DFT results

A nanosheet of Mo2Se2STe was studied in PBEsol, where its ΔE_mix vs. isostructural 2D Mo2S3Te and 2D Mo2Se3Te equals 1.269 meV/atom.

A nanosheet of Mo2SeS2Te was studied in PET-MAD-S 1.6 (machine-learned potential), where its ΔE_mix vs. isostructural 2D Mo2S3Te and 2D Mo2Se3Te equals -4.830 meV/atom.

A sheet of Mo4Se5STe2 was studied in PBEsol, where its ΔE_mix vs. isostructural 2D Mo2S3Te and 2D Mo2Se3Te equals 1.403 meV/atom.